Computed values

Formula & Case & Method & Remark & Average O–In bond length (3 bonds) for the second of the defect's two O atoms (64-site supercell, single k-point) [Å] & Average O–In bond length over 3 bonds to one of the defect's two O atoms in a 64-site supercell with one k-point [Å] \\
\hline
InP & pair made of an oxygen atom occupying a phosphorus lattice site and an oxygen atom occupying a phosphorus lattice site, defect charge +2, point group C2v & PBEsol at r2SCAN's lattice & the structure may be metastable in r2SCAN & 2.219 & 2.203 \\